Computed values

1. RbOH·4H2O in Amm2: r2SCAN+rVV10 formation energy -1.13 eV atom⁻¹
2. Cs2Se in P63/mmc: rev-vdW-DF2 magnetization M 0.00 Bohr magnetons per atom